Task: estimate the r2SCAN meta-GGA result for substitutional Mo on the Si site at a pure-edge threading dislocation (b = a) in SiC (silicon carbide) in P63mc (4H polytype, b = 1/3⟨11-20⟩, line direction [0001], slip plane (1-100), lowest-energy core found, defect spacing 10.1 Å along the line) (remark: this method missed its lab check in Si; may not be converged with the cell's size; a better reconstructed core would probably bind less).
Answer: segregation energy to the dislocation for charge state 0, sign chosen so that positive means attraction 3.73 eV